Computed values

Q: What does HSE06+D3(BJ) give for HfSnTaSe6 (space group R3) (remark: doubtful: it includes the strain energy of another functional's geometry)?
A: The energy of mixing from Hf2TaSe6 and Sn2TaSe6 in the R-3 structure is 11.97 meV/atom.